Computed values

| Crystal | Symmetry | Case | Method | Remark | Result |
|---|---|---|---|---|---|
| CuAu-ordered GaAlAs2 | P-4m2 | Er on Al's site, an ordered alloy | r²SCAN | - | erbium Bader net charge at a total defect charge of 0 1.70 e |
| bare Cu(111) | - | band of the bend of CH bonded to two C (mixed with the bend of CH bonded to two C and Cu; the 6th highest in wavenumber of 8 such; one mode per cell) at the reacting site after the step aniline → NHPh* + H* (aniline dissociates at a bond to H), 0.9 nm² cell | r2SCAN+rVV10 | the product may have lower forms | contribution of the assigned motion to the band 65 % |
| pseudomorphic Al film on Mo(110) | - | 2 monolayers | r2SCAN+rVV10 | - | WF 4.30 eV; d$_{min}$ between first-ML atoms and substrate Mo 2.67 Å; q$_{Bader}$ per atom (first layer) 0.37 e; absolute Hirshfeld spin moment per atom of the top layer 0.00 μB |
| unimolecular dissociation pathway RuH(PF$_{3}$)$_{4}$⁻ → PF$_{3}$⁻ + RuH(PF$_{3}$)$_{3}$ in vacuum | - | - | ωB97M-V//ωB97X-D3(BJ) | not checked against measurements | reaction energy for dissociation at 0 K 5.54 eV |